ferroelectric orthorhombic hafnium dioxide, complex formed by aluminum replacing hafnium and scandium replacing hafnium (Al_Hf–Sc_Hf), charge -1, spin 1/2, about C1 symmetry, nucleus: Hf with 7 O at 2.06 to 2.33 Å, 3.61 Å from the atom with the most spin
functional: PBEsol on HSE06 geometries
remark: this charge is never the stable one; the electron may be partly the host's own; the isotropic part lacks core polarization
isotropic hyperfine coupling constant of ¹⁷⁷Hf: -4.31 MHz
¹⁷⁷Hf anisotropic hyperfine parameter b (A∥ = a + 2b): 0.33 MHz